Computed values

r²SCAN+U gives ZrNi3O5 in Pc a largest site-resolved magnetic moment of 1.66 Bohr magnetons, a volume magnetization μ0M of 0.00 T and a magnetic energy difference ΔE = E_other − EFM (lowest-energy other order) of -91 meV per magnetic atom.
r²SCAN+U gives Li2NiMnP2O8 in P21/m a largest site-resolved magnetic moment of 4.23 Bohr magnetons, a volume magnetization μ0M of 0.00 T and a magnetic energy difference ΔE = E_other − EFM (lowest-energy other order) of -14 meV per magnetic atom.
r2SCAN predicts that Sn2MnHf in P21 has a largest site-resolved magnetic moment of 3.96 Bohr magnetons, a volume magnetization μ0M of 0.00 T, a Fermi-level spin polarization magnitude of 0.00 % and a magnetic energy difference ΔE = E_other − EFM (lowest-energy other order) of -123 meV per magnetic atom.
r2SCAN predicts that Fe3Mn8Nb2Hf5Sc in P-6m2 has a largest site-resolved magnetic moment of 3.08 Bohr magnetons, a volume magnetization μ0M of 0.18 T, a Fermi-level spin polarization magnitude of 15 % and a magnetic energy difference ΔE = E_other − EFM (lowest-energy other order) of -119 meV per magnetic atom.
r²SCAN+rVV10 predicts that CrVTe4 in P21/m has a largest site-resolved magnetic moment of 3.25 Bohr magnetons, a volume magnetization μ0M of 0.00 T and a magnetic energy difference ΔE = E_other − EFM (lowest-energy other order) of -41 meV per magnetic atom.
r²SCAN+U predicts that Hf2FeCuO6 in Pca21 has a largest site-resolved magnetic moment of 3.68 Bohr magnetons, a volume magnetization μ0M of 0.00 T and a magnetic energy difference ΔE = E_other − EFM (lowest-energy other order) of -71 meV per magnetic atom.
r2SCAN gives Ru2O5 in Cmmm a largest site-resolved magnetic moment of 0.63 Bohr magnetons, a volume magnetization μ0M of 0.00 T, a Fermi-level spin polarization magnitude of 0.00 % and a magnetic energy difference ΔE = E_other − EFM (lowest-energy other order) of -23 meV per magnetic atom.
HSE06 gives Ba2ReO4 in I4/mmm a largest site-resolved magnetic moment of 1.33 Bohr magnetons and a volume magnetization μ0M of 0.00 T.
r²SCAN+U gives K2Fe8O13 in R-3m a largest site-resolved magnetic moment of 3.95 Bohr magnetons, a volume magnetization μ0M of 0.20 T, a Fermi-level spin polarization magnitude of 100 % and a magnetic energy difference ΔE = E_other − EFM (lowest-energy other order) of -226 meV per magnetic atom.
r2SCAN predicts that ZrGdO4 in P-1 (remark: the magnetic order is undecided) has a largest site-resolved magnetic moment of 6.85 Bohr magnetons and a magnetic energy difference ΔE = E_other − EFM (lowest-energy other order) of -5 meV per magnetic atom.
In experiments on MnPd2 (orthorhombic, Pnma), the ordered moment is 4 μB (powder, for Mn, sample with 32 at% Mn, neutron diffraction). r2SCAN predicts that MnPd2 in P-3m1 has a largest site-resolved magnetic moment of 4.01 Bohr magnetons, a volume magnetization μ0M of 0.00 T, a Fermi-level spin polarization magnitude of 0.00 % and a magnetic energy difference ΔE = E_other − EFM (lowest-energy other order) of -118 meV per magnetic atom.
r2SCAN gives Mn6WNb in P4/mmm a largest site-resolved magnetic moment of 3.73 Bohr magnetons, a volume magnetization μ0M of 0.29 T, a Fermi-level spin polarization magnitude of 26 % and a magnetic energy difference ΔE = E_other − EFM (lowest-energy other order) of -74 meV per magnetic atom.
r2SCAN gives BeMnHfSc in F-43m a largest site-resolved magnetic moment of 3.53 Bohr magnetons, a volume magnetization μ0M of 0.41 T, a Fermi-level spin polarization magnitude of 42 % and a magnetic energy difference ΔE = E_other − EFM (lowest-energy other order) of 148 meV per magnetic atom.
r2SCAN gives MnHf5Sb2 in I4/mcm (remark: the magnetic order is undecided) a largest site-resolved magnetic moment of 2.62 Bohr magnetons, a volume magnetization μ0M of 0.13 T, a Fermi-level spin polarization magnitude of 29 % and a magnetic energy difference ΔE = E_other − EFM (lowest-energy other order) of 2 meV per magnetic atom.
r2SCAN predicts that Co2RhSi in F-43m has a largest site-resolved magnetic moment of 1.77 Bohr magnetons, a volume magnetization μ0M of 0.83 T and a Fermi-level spin polarization magnitude of 43 %.
r²SCAN+rVV10 predicts that MnGeS3 in P21/m (remark: the magnetic order is undecided) has a largest site-resolved magnetic moment of 3.65 Bohr magnetons, a volume magnetization μ0M of 0.40 T, a Fermi-level spin polarization magnitude of 63 % and a magnetic energy difference ΔE = E_other − EFM (lowest-energy other order) of 0.0 meV per magnetic atom.
HSE06 predicts that Mo2CaO4 in I-4m2 has a largest site-resolved magnetic moment of 1.45 Bohr magnetons and a volume magnetization μ0M of 0.00 T.
r²SCAN+U+rVV10 gives FeYAsO6 in P312 a largest site-resolved magnetic moment of 1.79 Bohr magnetons, a volume magnetization μ0M of 0.00 T and a magnetic energy difference ΔE = E_other − EFM (lowest-energy other order) of -1 meV per magnetic atom.
r²SCAN+rVV10 gives AgCuSF6 in P1 a largest site-resolved magnetic moment of 0.74 Bohr magnetons, a volume magnetization μ0M of 0.00 T and a magnetic energy difference ΔE = E_other − EFM (lowest-energy other order) of -33 meV per magnetic atom.
r2SCAN gives Fe6WV in P-6m2 a largest site-resolved magnetic moment of 2.49 Bohr magnetons, a volume magnetization μ0M of 1.28 T and a Fermi-level spin polarization magnitude of 53 %.
r²SCAN+rVV10 predicts that Fe2AgLiTe4 in I-4 has a largest site-resolved magnetic moment of 3.42 Bohr magnetons, a volume magnetization μ0M of 0.00 T and a magnetic energy difference ΔE = E_other − EFM (lowest-energy other order) of -390 meV per magnetic atom.
r²SCAN+rVV10 gives RuIr2O7 in P-1 a largest site-resolved magnetic moment of 0.78 Bohr magnetons, a volume magnetization μ0M of 0.00 T, a Fermi-level spin polarization magnitude of 0.00 % and a magnetic energy difference ΔE = E_other − EFM (lowest-energy other order) of -43 meV per magnetic atom.
r2SCAN gives In5Rh2Co8Ti5 in I4/mmm a largest site-resolved magnetic moment of 1.41 Bohr magnetons, a volume magnetization μ0M of 0.00 T, a Fermi-level spin polarization magnitude of 0.00 % and a magnetic energy difference ΔE = E_other − EFM (lowest-energy other order) of -34 meV per magnetic atom.
r2SCAN gives Sr4ON2 in P2/m a largest site-resolved magnetic moment of 0.26 Bohr magnetons, a volume magnetization μ0M of 0.00 T, a Fermi-level spin polarization magnitude of 53 % and a magnetic energy difference ΔE = E_other − EFM (lowest-energy other order) of -49 meV per magnetic atom.